Computed values

At the r2SCAN+SOC level, Zn6HfSc5(010) [Cmmm] (7.0 Å film) (remark: doubtful: it includes the strain energy of another functional's geometry) shows an E_surf of 1.45 J m⁻².